amorphous MgO/Al2O3-doped HfO2 (8.6 mol% MgO and 8.1 mol% Al2O3) by r2SCAN+rVV10 (remark: a learned potential made the glass) → mass per unit volume 8.468 g/cm³, Young's modulus 149 GPa, average number of nearest neighbors per cation 6.06, average bond length d_avg 2.069 angstrom, formation energy E_f -3.61 eV/atom
amorphous Y2O3-doped HfO2 (4.2 mol% Y2O3) by r2SCAN+rVV10 (remark: a learned potential made the glass) → mass per unit volume 9.249 g/cm³, Young's modulus 151 GPa, average number of nearest neighbors per cation 6.47, average bond length d_avg 2.123 angstrom, formation energy E_f -3.75 eV/atom
amorphous Al2O3-doped ZnO (12.4 mol% Al2O3) by r2SCAN meta-GGA (remark: a learned potential made the glass) → static relative permittivity 10.8
amorphous B2O3-K2O-SiO2 (molar ratio 56.9:15.5:27.6) by r2SCAN meta-GGA (remark: a learned potential made the glass) → static relative permittivity 5.09
amorphous In2O3-SiO2 (37.4 mol% SiO2, balance In2O3) by r2SCAN with HSE06's shift (remark: a learned potential made the glass) → real part of the refractive index at 633 nm 1.957
amorphous Zn0.46Ga0.3In0.24O1.27 by r2SCAN+rVV10 (remark: a learned potential made the glass) → mass per unit volume 5.842 g/cm³, Young's modulus 105 GPa, average number of nearest neighbors per cation 4.62, average bond length d_avg 2.007 angstrom, formation energy E_f -1.76 eV/atom
amorphous Zr52Hf37La11 oxide by r2SCAN with HSE06's shift (remark: a learned potential made the glass) → theoretical Tauc gap energy ET 5.22 eV, real part of the refractive index at 633 nm 2.143
amorphous In0.56Zn0.36Ga0.08O1.32 by r2SCAN meta-GGA (remark: a learned potential made the glass) → static relative permittivity 15.3
amorphous SnO2-Ga2O3-WO3-ZnO (molar ratio 67.7:7.5:15.1:9.7) by r2SCAN with HSE06's shift (remark: a learned potential made the glass) → theoretical Tauc gap energy ET 3.18 eV, real part of the refractive index at 633 nm 2.013
amorphous Al64Si26Mg10 oxide by r2SCAN with HSE06's shift (remark: a learned potential made the glass) → theoretical Tauc gap energy ET 5.78 eV, real part of the refractive index at 633 nm 1.628
amorphous SiO2-doped In2O3 (13.1 mol% SiO2) by r2SCAN meta-GGA (remark: a learned potential made the glass) → static relative permittivity 14.6
amorphous S70Ge15Te15 by r2SCAN with HSE06's shift (remark: a learned potential made the glass) → real part of the refractive index at 1550 nm 2.422